Calculated properties

- Ag2MnHfSe4 (No. 6): r2SCAN+rVV10 magnetic moment 0.00 μB/atom
- Ti3In4 (P4/mbm): r2SCAN, from the Fermi surface mean plasma frequency 1.94 eV
- potassium hexabromopalladate(IV) (K2PdBr6) (No. 87): r2SCAN+rVV10 wavenumber of the softest optical phonon 36 1/cm, highest Γ-point phonon frequency including LO–TO splitting 261 1/cm, total width Δω of the hyperbolic spectral ranges 30 1/cm, lowest IR-active phonon frequency 78 1/cm
- KTl2GaF6 (No. 225): r2SCAN magnetic moment 0.00 μB/atom
- Ag4CuI4Br (No. 4): r2SCAN+rVV10 calculated energy band gap 1.45 eV
- Na2Ra (No. 139): r2SCAN formation energy per atom 0.02 eV/atom
- Y3Pd8Sb4 (Fm-3m): r2SCAN volume 19.2 Å^3/atom
- RbSrCl3 (No. 221): rev-vdW-DF2 calculated energy band gap 4.49 eV
- LaRh (Pnma): PBEsol magnetic moment 0.00 μB/atom
- Os2Pt (No. 166): r2SCAN magnetic moment 0.00 μB/atom
- TlInO2 (R-3m): DD-r2SCANH with spin-orbit coupling Eg^dir − Eg (DD-r2SCANH) 0.68 eV
- aluminum thiophosphate (AlPS4) (No. 16): rev-vdW-DF2 theoretical density 2.06 g/cm³, signed distance to the hull of all other phases (positive above) 26 meV atom⁻¹
- Nd2Ti3O9 (C2/m): PBEsol theoretical density 5.62 g/cm³
- indium vanadate-III, temperature: 300: Boltzmann equation in PET-MAD, on a structure that the potential relaxed and DFT didn't mean lattice thermal conductivity κL at 300 K (BTE, machine learning potential) 12.10 W m⁻¹ K⁻¹, lattice contribution to the thermal conductivity at 300 K, maximum over all directions (Boltzmann transport, machine-learnt potential) 15.23 W m⁻¹ K⁻¹, κL along the lowest-κ direction at 300 K (MLIP, BTE) 9.95 W m⁻¹ K⁻¹, ratio of κL along the most conductive direction to that along the least conductive at 300 K (Boltzmann transport, ML interatomic potential) 1.53, orientation-averaged phonon thermal conductivity at 300 K excluding phonon-isotope scattering (BTE with MLIP force constants) 12.12 W m⁻¹ K⁻¹, average phonon broadening relative to mode frequency at 300 K from the BTE with a machine-learning force field 1.6 %
- Tl3BS3 (No. 11): HSE06 calculated Eg (direct) 2.03 eV
- Sr2CdSbP (No. 36): r2SCAN+rVV10 εs 15.6
- Hf3Tc3BeGe2 (No. 189): anisotropic Eliashberg theory in r2SCAN anisotropic Eliashberg Tc (r2SCAN) 0.9 K
- NaPa3O8 (No. 6): r2SCAN+rVV10 theoretical density 9.47 g/cm³, E_coh per atom 7.32 eV/atom
- Li2In3 (No. 127): r2SCAN theoretical density 5.60 g/cm³, signed distance to the hull of all other phases (positive above) 136 meV atom⁻¹, E_coh per atom 2.26 eV/atom, N(EF) 0.33 per eV per atom
- SeO2 (P42/mbc), start: r²SCAN: G₀W₀@r2SCAN minimum direct gap from r²SCAN-based G₀W₀ 6.09 eV, energy difference between the lowest direct and fundamental quasiparticle gaps (G₀W₀, r²SCAN starting point) 0.28 eV
- tin monosulfide (SnS) (No. 40): r2SCAN electron density-of-states effective mass 0.38 mₑ, lightest principal electron mass 0.08 mₑ, electron effective mass in the heaviest direction 0.90 mₑ, energy separation to the next conduction band at the CBM 3.31 eV, hole density-of-states effective mass 0.31 mₑ, effective hole mass mh* along the direction of smallest mass 0.07 mₑ [experimental value: SnS (Pnma): electron mass = 0.45 m_e (density-of-states, approximate); SnS (orthorhombic, Pnma): hole mass = 0.95 m_e (density-of-states)]
- Ca3Y2Ti3O12 (No. 230), temperature: 300: r2SCAN lattice thermal conductivity along [001] at 300 K obtained by solving the BTE with r2SCAN force constants 2.19 W m⁻¹ K⁻¹
- K2Li2HfTe4 (No. 12): r2SCAN volume 30.1 Å^3/atom
- LiLa2SbO6 (C2/m): r2SCAN signed distance to the hull of all other phases (positive above) 11 meV atom⁻¹